Simulation summary

compound; symmetry; theory; result
strontium mercury gallium chloride (SrHgGa₂Cl₈); R3̄; r2SCAN + spin-orbit coupling; "hole-band spin splitting 0.00 meV; valence-band linear Rashba/Dresselhaus spin-splitting coefficient 0.00 eV Å; energy separation of the spin-split conduction bands 0.00 meV; conduction-band spin-splitting coefficient α 0.00 eV Å"
Sn₆SiO₈; P6₃mc; r2SCAN + spin-orbit coupling; "hole-band spin splitting 0.00 meV; energy separation of the spin-split conduction bands 0.00 meV"
Cs₂AgICl₆; I4/mmm; r2SCAN + spin-orbit coupling; "hole-band spin splitting 0.00 meV; valence-band linear Rashba/Dresselhaus spin-splitting coefficient 0.00 eV Å; energy separation of the spin-split conduction bands 0.00 meV; conduction-band spin-splitting coefficient α 0.00 eV Å"
Ba-Sr-Bi compound Ba₂SrBi₂; Ibam; r2SCAN + spin-orbit coupling; "hole-band spin splitting 0.00 meV; valence-band linear Rashba/Dresselhaus spin-splitting coefficient 0.00 eV Å; energy separation of the spin-split conduction bands 0.00 meV; conduction-band spin-splitting coefficient α 0.00 eV Å"
Rb₆Ge₂O₇; P2₁/c; r2SCAN + spin-orbit coupling; "hole-band spin splitting 0.00 meV; valence-band linear Rashba/Dresselhaus spin-splitting coefficient 0.00 eV Å; energy separation of the spin-split conduction bands 0.00 meV; conduction-band spin-splitting coefficient α 0.00 eV Å"
Cs₂PaTeI₅; I4mm; r2SCAN + spin-orbit coupling; "hole-band spin splitting 0.00 meV; valence-band linear Rashba/Dresselhaus spin-splitting coefficient 0.08 eV Å; energy separation of the spin-split conduction bands 8 meV"
Sr₂CuO₂I; R3̄m; r2SCAN + spin-orbit coupling; "hole-band spin splitting 0.00 meV; valence-band linear Rashba/Dresselhaus spin-splitting coefficient 0.00 eV Å; energy separation of the spin-split conduction bands 0.00 meV; conduction-band spin-splitting coefficient α 0.00 eV Å"
KAcZnS3; P21/m; r2SCAN + spin-orbit coupling; "hole-band spin splitting 0.00 meV; valence-band linear Rashba/Dresselhaus spin-splitting coefficient 0.00 eV Å; energy separation of the spin-split conduction bands 0.00 meV; conduction-band spin-splitting coefficient α 0.00 eV Å"
pre-perovskite lead(II) titanate; I4/m; r2SCAN + spin-orbit coupling; "hole-band spin splitting 0.00 meV; valence-band linear Rashba/Dresselhaus spin-splitting coefficient 0.00 eV Å; energy separation of the spin-split conduction bands 0.00 meV; conduction-band spin-splitting coefficient α 0.00 eV Å"
CaAgTeBr; R3̄m; r2SCAN + spin-orbit coupling; "hole-band spin splitting 0.00 meV; valence-band linear Rashba/Dresselhaus spin-splitting coefficient 0.00 eV Å; energy separation of the spin-split conduction bands 0.00 meV; conduction-band spin-splitting coefficient α 0.00 eV Å"
Cs₂SnF₆ (cesium hexafluorostannate(IV)); P3̄m1; r2SCAN + spin-orbit coupling; "hole-band spin splitting 0.00 meV; valence-band linear Rashba/Dresselhaus spin-splitting coefficient 0.00 eV Å; energy separation of the spin-split conduction bands 0.00 meV; conduction-band spin-splitting coefficient α 0.00 eV Å"
CsPbScI6; P312; r2SCAN + spin-orbit coupling; "hole-band spin splitting 180 meV; energy separation of the spin-split conduction bands 85 meV"
bismuth copper molybdenum oxide (BiCuMo₂O₈); P1; r2SCAN + spin-orbit coupling; "hole-band spin splitting 11 meV; energy separation of the spin-split conduction bands 24 meV"
Cs₂PaOI₅; I4mm; r2SCAN + spin-orbit coupling; "hole-band spin splitting 0.00 meV; valence-band linear Rashba/Dresselhaus spin-splitting coefficient 0.09 eV Å; energy separation of the spin-split conduction bands 10 meV; conduction-band spin-splitting coefficient α 0.06 eV Å"
Ga2TeSeS; Cc; r2SCAN + spin-orbit coupling; "hole-band spin splitting 56 meV; valence-band linear Rashba/Dresselhaus spin-splitting coefficient 0.52 eV Å; energy separation of the spin-split conduction bands 0.00 meV; conduction-band spin-splitting coefficient α 0.16 eV Å"
RbLi₂(NH₂)₃; Cmcm; r2SCAN + spin-orbit coupling; "hole-band spin splitting 0.00 meV; valence-band linear Rashba/Dresselhaus spin-splitting coefficient 0.00 eV Å; energy separation of the spin-split conduction bands 0.00 meV; conduction-band spin-splitting coefficient α 0.00 eV Å"
CsGa3S5; P21/c; r2SCAN + spin-orbit coupling; "hole-band spin splitting 0.00 meV; valence-band linear Rashba/Dresselhaus spin-splitting coefficient 0.00 eV Å; energy separation of the spin-split conduction bands 0.00 meV; conduction-band spin-splitting coefficient α 0.00 eV Å"
CdC₇H₂O₆·3H₂O; P1; r2SCAN + spin-orbit coupling; "hole-band spin splitting 0.00 meV; energy separation of the spin-split conduction bands 0.00 meV"
TlVO₂(TeO₃); Pna2₁; r2SCAN + spin-orbit coupling; "hole-band spin splitting 0.00 meV; energy separation of the spin-split conduction bands 21 meV; conduction-band spin-splitting coefficient α 0.14 eV Å"
MgSbS₂Br; C2/m; r2SCAN + spin-orbit coupling; "hole-band spin splitting 0.00 meV; valence-band linear Rashba/Dresselhaus spin-splitting coefficient 0.00 eV Å; energy separation of the spin-split conduction bands 0.00 meV; conduction-band spin-splitting coefficient α 0.00 eV Å"
C9H16O; P31; r2SCAN + spin-orbit coupling; "hole-band spin splitting 1 meV; energy separation of the spin-split conduction bands 0.00 meV"
C₁₃H₁₄FNO₆; P1̄; r2SCAN + spin-orbit coupling; "hole-band spin splitting 0.00 meV; valence-band linear Rashba/Dresselhaus spin-splitting coefficient 0.00 eV Å; energy separation of the spin-split conduction bands 0.00 meV; conduction-band spin-splitting coefficient α 0.00 eV Å"
YScBrCl₂; C2/m; r2SCAN + spin-orbit coupling; "hole-band spin splitting 0.00 meV; valence-band linear Rashba/Dresselhaus spin-splitting coefficient 0.00 eV Å; energy separation of the spin-split conduction bands 0.00 meV; conduction-band spin-splitting coefficient α 0.00 eV Å"
C₃₁H₃₄Co₃O₆P₃; P1; r2SCAN + spin-orbit coupling; "hole-band spin splitting 5 meV; energy separation of the spin-split conduction bands 0.00 meV"
AgSbCl4; C2/c; r2SCAN + spin-orbit coupling; "hole-band spin splitting 0.00 meV; valence-band linear Rashba/Dresselhaus spin-splitting coefficient 0.00 eV Å; energy separation of the spin-split conduction bands 0.00 meV; conduction-band spin-splitting coefficient α 0.00 eV Å"
Cs4Pd(PO4)2; P-1; r2SCAN + spin-orbit coupling; "hole-band spin splitting 0.00 meV; valence-band linear Rashba/Dresselhaus spin-splitting coefficient 0.00 eV Å; energy separation of the spin-split conduction bands 0.00 meV; conduction-band spin-splitting coefficient α 0.00 eV Å"
potassium lithium thorium telluride (K₂Li₂ThTe₄); C2/m; r2SCAN + spin-orbit coupling; "hole-band spin splitting 0.00 meV; valence-band linear Rashba/Dresselhaus spin-splitting coefficient 0.00 eV Å; energy separation of the spin-split conduction bands 0.00 meV; conduction-band spin-splitting coefficient α 0.00 eV Å"
cesium silver thorium sulfide (Cs₂Ag₂ThS₄); C2/m; r2SCAN + spin-orbit coupling; "hole-band spin splitting 0.00 meV; valence-band linear Rashba/Dresselhaus spin-splitting coefficient 0.00 eV Å; energy separation of the spin-split conduction bands 0.00 meV; conduction-band spin-splitting coefficient α 0.00 eV Å"
Ca₃NbAs₃O; Pnma; r2SCAN + spin-orbit coupling; "hole-band spin splitting 0.00 meV; valence-band linear Rashba/Dresselhaus spin-splitting coefficient 0.00 eV Å; energy separation of the spin-split conduction bands 0.00 meV; conduction-band spin-splitting coefficient α 0.00 eV Å"
cesium magnesium scandium selenide (CsMgScSe₃); P2₁/m; r2SCAN + spin-orbit coupling; "hole-band spin splitting 0.00 meV; valence-band linear Rashba/Dresselhaus spin-splitting coefficient 0.00 eV Å; energy separation of the spin-split conduction bands 0.00 meV; conduction-band spin-splitting coefficient α 0.00 eV Å"
C₂₂H₁₈CdN₈O₈; P1̄; r2SCAN + spin-orbit coupling; "hole-band spin splitting 0.00 meV; valence-band linear Rashba/Dresselhaus spin-splitting coefficient 0.00 eV Å; energy separation of the spin-split conduction bands 0.00 meV; conduction-band spin-splitting coefficient α 0.00 eV Å"
C₁₄H₂₈N₂O₄; P1̄; r2SCAN + spin-orbit coupling; "hole-band spin splitting 0.00 meV; valence-band linear Rashba/Dresselhaus spin-splitting coefficient 0.00 eV Å; energy separation of the spin-split conduction bands 0.00 meV; conduction-band spin-splitting coefficient α 0.00 eV Å"